Simulation summary

Within optB86b-vdW, AsPO2F2 [P1] (remark: doubtful: it includes the strain energy of another functional's geometry) is found to have an energy relative to the composition-weighted average of AsOF and POF in their Cc forms of -16.98 meV per atom.